HSE06 predicts that MoTe2O7 (P2_1/c) has a calculated minimum vertical gap between the valence and conduction bands of 4.10 eV and a calculated SOC-corrected band gap of 4.02 eV.
r2SCAN predicts that NdAlO3 (neodymium aluminum oxide) (R-3c) has a highest hole effective mass in any crystal direction of 1.97 m_0, a splitting between the top two valence bands at the VBM of 0.85 eV, a smallest separation ΔE_min to the next band for near-edge hole states of 0.12 eV and an abs(Ev↑ − Ev↓) of 0.00 eV.
r2SCAN predicts that KSc17Se25 (P1) has a crystallographic density Dx of 4.08 g cm⁻³, an energy relative to competing phases of 32 meV atom⁻¹, a cohesive energy per atom of 5.01 eV/atom and a N(EF) of 0.21 per eV per atom.
r2SCAN gives NiIn16Sn16O55 (P-43m) a net spin moment of 0.00 μ_B/atom.
r2SCAN predicts that TaZnGa2 (Cmmm) has a crystallographic density Dx of 10.23 g cm⁻³, an energy relative to competing phases of 70 meV atom⁻¹, a cohesive energy per atom of 3.92 eV/atom and a N(EF) of 0.29 per eV per atom.
RPBE predicts that the (001) surface of Y2Sc2SnSiO (P4/nmm) has a RPBE adsorption energy of N of -3.12 eV.
r2SCAN gives LiMgHf2B5 (P-3m1) a modulus of rigidity of 72 GPa and a Young's modulus E of 172 GPa.
HSE06 predicts that SrHo2Te4 (R-3m) (remark: 4f levels left out) has a calculated minimum vertical gap between the valence and conduction bands of 2.43 eV and a calculated SOC-corrected band gap of 1.47 eV.